Simulation summary

DD-RSH-CAM gives Mo on B's site in BN (space group F-43m) a highest stable charge of 2 e and a lowest stable charge of -1 e.
r²SCAN+rVV10 with HSE06 band edges predicts that interstitial aluminum in tungstenite (tungsten(IV) sulfide) (space group P63/mmc) (remark: a lower state may be missing; a further charge may be stable; a charge may not be stable) has a highest stable charge of 3 e.
r²SCAN with HSE06 band edges predicts that beryllium on the gallium site in ordered Ga0.125Al0.875N (space group Cm) (atomically ordered alloy) (remark: a further charge may be stable; this method missed its lab check) has a highest stable charge of 0.00 e and a lowest stable charge of -1 e.
DD-RSH-CAM gives interstitial platinum in c-diindium trioxide (remark: a further charge may be stable; a lower state may be missing; this method missed its lab check) a highest stable charge of 4 e and a lowest stable charge of 0.00 e.
DD-RSH-CAM predicts that interstitial phosphorus in lead zirconate titanate 50/50 (space group R3m) (remark: a lower state may be missing; this method missed its lab check) has a highest stable charge of 5 e.
DD-RSH-CAM gives silicon on the aluminum site in rhombohedral perovskite lanthanum aluminium oxide (remark: a further charge may be stable; this method missed its lab check) a highest stable charge of 1 e and a lowest stable charge of 0.00 e.
DD-RSH-CAM gives interstitial zinc in sinoite (disilicon dinitride oxide) (remark: a lower state may be missing; a further charge may be stable; this method missed its lab check) a highest stable charge of 2 e.
r²SCAN with HSE06 band edges gives Si on Hf's site in HfO2 (space group Pca21) (remark: a further charge may be stable) a highest stable charge of 0.00 e and a lowest stable charge of -2 e.
r²SCAN with HSE06 band edges predicts that interstitial molybdenum in tetraboron carbide (space group Cm) (remark: a lower state may be missing) has a highest stable charge of 2 e and a lowest stable charge of -2 e.
r²SCAN+rVV10 with HSE06 band edges gives B on P's site in zinc-blende InP (space group F-43m) (remark: a further charge may be stable) a highest stable charge of 0.00 e and a lowest stable charge of -2 e.
r²SCAN with HSE06 band edges gives interstitial Cl in zinc-blende CdS (space group F-43m) (remark: a lower state may be missing) a highest stable charge of 1 e and a lowest stable charge of -1 e.
DD-RSH-CAM predicts that hafnium on the gallium site in alpha-gallium sesquioxide (space group R-3c) (remark: a further charge may be stable; this method missed its lab check) has a highest stable charge of 1 e and a lowest stable charge of 0.00 e.
r²SCAN with HSE06 band edges predicts that germanium on the dysprosium site in dysprosium sesquioxide (space group Ia-3) (at the 8a Wyckoff position with 6 O nearest neighbours, average distance 2.28 Å) (remark: this method missed its lab check) has a highest stable charge of 1 e and a lowest stable charge of -1 e.
r²SCAN with HSE06 band edges gives gallium on the zirconium site in monoclinic zirconium(IV) oxide (remark: a further charge may be stable; this method missed its lab check) a highest stable charge of 1 e and a lowest stable charge of -1 e.
DD-RSH-CAM predicts that interstitial silver in 2H-moly disulfide (space group P63/mmc) (remark: a lower state may be missing; a further charge may be stable; this method missed its lab check) has a highest stable charge of 1 e and a lowest stable charge of 0.00 e.
DD-RSH-CAM predicts that Li on Ge's site in alpha-GeSe (space group Pnma) (remark: this method missed its lab check) has a highest stable charge of 0.00 e and a lowest stable charge of -1 e.
r²SCAN with HSE06 band edges gives interstitial copper in cubic diamond (carbon) (remark: a lower state may be missing; a further charge may be stable) a highest stable charge of 1 e and a lowest stable charge of -2 e.
HSE06 hybrid DFT predicts that interstitial ruthenium in wurtzite indium mononitride (space group P63mc) (remark: a lower state may be missing; a further charge may be stable; this method missed its lab check) has a highest stable charge of 3 e and a lowest stable charge of 0.00 e.
HSE06 hybrid DFT predicts that Hf on Si's site in diamond cubic Si (space group Fd-3m) (remark: a charge may not be stable) has a highest stable charge of 2 e.
r²SCAN with HSE06 band edges gives tantalum on the zinc site in cubic zinc monoselenide (remark: a further charge may be stable) a highest stable charge of 3 e and a lowest stable charge of 0.00 e.
DD-RSH-CAM predicts that Pd on Ga's site in zinc-blende GaAs (space group F-43m) (remark: a charge may not be stable) has a highest stable charge of 1 e and a lowest stable charge of -2 e.
r²SCAN with HSE06 band edges gives tin on the indium site in IGZO (space group R3m) (remark: a further charge may be stable; this method missed its lab check) a highest stable charge of 1 e and a lowest stable charge of 0.00 e.
DD-RSH-CAM gives Gd on Sn's site in α-SnO (space group P4/nmm) (remark: a further charge may be stable; this method missed its lab check) a highest stable charge of 1 e and a lowest stable charge of 0.00 e.
r²SCAN with HSE06 band edges predicts that copper on the silicon site in zinc-blende Ge0.5Si0.5 (remark: a further charge may be stable; this method missed its lab check) has a highest stable charge of 0.00 e.